Simulation summary

DFT (r2SCAN) gives Zn3MoO6 (P2) a calculated least direct gap of 1.43 eV.
hybrid DFT (HSE06) gives CdCr₃S₄ (Pmn2₁) a calculated least direct gap of 1.44 eV.